First-principles data

Calculations on AlB₅P₅As (Pm) with r2SCAN+SOC yield a heat of formation of -0.27 eV/atom. With PET-OMat-S+D3(BJ) (machine-learned potential), we obtain for hafnium zirconium chloride (HfZr₃Cl₈) (R3m) a heat of formation of -1.93 eV/atom. Calculations on AuCN (P6mm) with DFT-r2SCAN (remark: doubtful: it includes the strain energy of another functional's geometry) yield a heat of formation of 0.32 eV/atom. With r2SCAN+SOC, we obtain for copper zinc hafnium selenide (Cu₂ZnHfSe₄) (I4̄) a heat of formation of -0.75 eV/atom. With DFT (LDA), we obtain for BaTi2N3 (Immm) (remark: doubtful: it includes the strain energy of another functional's geometry) a heat of formation of -1.67 eV/atom. Calculations on sodium gallium iodide (Na₄GaI₅) (C2/m) with WC (remark: doubtful: it includes the strain energy of another functional's geometry) yield a heat of formation of -1.23 eV/atom. With vdW-DF-cx, we obtain for PdNiIn₂ intermetallic (P4/mmm) a heat of formation of -0.26 eV/atom. With DFT-PBEsol, we obtain for MgHgZn2Te4 (R3m) a heat of formation of -0.42 eV/atom. With PET-OMAD-S (machine-learned potential), we obtain for Ga₂AlAsSe₂S (Cm) a heat of formation of -0.60 eV/atom. With PBEsol+D3, we obtain for AuSiAs (R3m) a heat of formation of 0.00 eV/atom. Calculations on potassium gallium germanide (KGaGe) (P6₃/mmc) with DFT-r2SCAN yield a heat of formation of -0.29 eV/atom. With r2SCAN+SOC, we obtain for copper bismuth telluride (Cu₃BiTe₄) (C2/m) (remark: doubtful: it includes the strain energy of another functional's geometry) a heat of formation of 0.01 eV/atom.